We ran DFT (r2SCAN) on Al₃Cu₂ (space group P3̄m1) and found that its volume per atom is 14 Å³ per atom.
When the (201) surface of Ti2V3C4 (space group C2/m) is calculated with DFT (r2SCAN), the workfunction is 3.8 eV.